LDA gives K$_2$LiScCl$_6$ (potassium lithium scandium chloride) [Fm$\bar{3}$m] a V/N of 22.8 Å3/atom. EAM (force field) predicts that L12 PtAu3 [Pm-3m] has a V/N of 17.2 Å3/atom.